Computed values

## (1 0 0)-oriented Cu6Ni surface [C2/m], 4.1 Å film
DFT-r2SCAN results
density of states within about 0.2 eV of the Fermi level: 0.440 states/eV per atom

## (10-10)-oriented Ti2ZrN3 surface [P-3m1], 8.0 Å film
DFT-r2SCAN results
density of states within about 0.2 eV of the Fermi level: 0.446 states/eV per atom

## CoNiCu [P3m1], (11-20) surface, 6.3 Å film
DFT-PBE results
density of states within about 0.2 eV of the Fermi level: 1.150 states/eV per atom
spin polarisation near the Fermi level: -70.62 %
largest spin moment on one atom: 1.875 μB

## Heusler Co2FeGe [Fm-3m], (110) surface, 6.0 Å film
DFT-PBEsol results
density of states within about 0.2 eV of the Fermi level: 0.724 states/eV per atom
spin polarisation near the Fermi level: -27.44 %
largest spin moment on one atom: 2.866 μB

## B2 CoHf
DFT-PBE results
density of states within about 0.2 eV of the Fermi level: 0.757 states/eV per atom
mean Fermi velocity: 4.000 10⁵ m/s
spin polarisation near the Fermi level: 12.81 %
largest spin moment on one atom: 1.028 μB

## ferrite (Fe)
DFT-PBEsol results
density of states within about 0.2 eV of the Fermi level: 0.962 states/eV per atom
mean Fermi velocity: 3.988 10⁵ m/s
spin polarisation near the Fermi level: 46.99 %
largest spin moment on one atom: 2.231 μB
measured: ordered moment = 2.2 μB (bcc, for Fe, 0 K, neutron diffraction)

## (1 1 1)-oriented Ag surface, 12.0 Å film
DFT-PBEsol results
density of states within about 0.2 eV of the Fermi level: 0.290 states/eV per atom

## W2NbS5Se [Cm]
PBE+D3(BJ) results
density of states within about 0.2 eV of the Fermi level: 0.341 states/eV per atom

## (0 1 0)-oriented Al3NiPtTi surface [Amm2], 7.8 Å film
DFT-r2SCAN results
density of states within about 0.2 eV of the Fermi level: 0.562 states/eV per atom

## Fe2CoPd [P4/mmm], (110) surface, 3.8 Å film
DFT-PBE results
density of states within about 0.2 eV of the Fermi level: 0.917 states/eV per atom
largest spin moment on one atom: 2.924 μB

## Hf5C2N3 [R-3m]
DFT-PBE results
density of states within about 0.2 eV of the Fermi level: 0.225 states/eV per atom
shear modulus (Hill average): 185.5 GPa
Young's modulus (Hill average): 448.2 GPa
elastic constant C11: 500.7 GPa
elastic constant C12: 125.8 GPa
elastic constant C13: 144.7 GPa

## (1 0 0)-oriented MoW2Si6 surface [C2/m], 11.7 Å film
DFT-PBEsol results
density of states within about 0.2 eV of the Fermi level: 0.438 states/eV per atom